DFT results

[r2SCAN+rVV10] amorphous In74Si18Sn8 oxide (remark: a learned potential made the glass): mass density (ρ) = 6.13 g cm⁻³
[a learned potential] amorphous Si10Sb16Te7.4S66.6: mass density (ρ) = 3.089 g cm⁻³, number density n = 35.044 atoms/nm³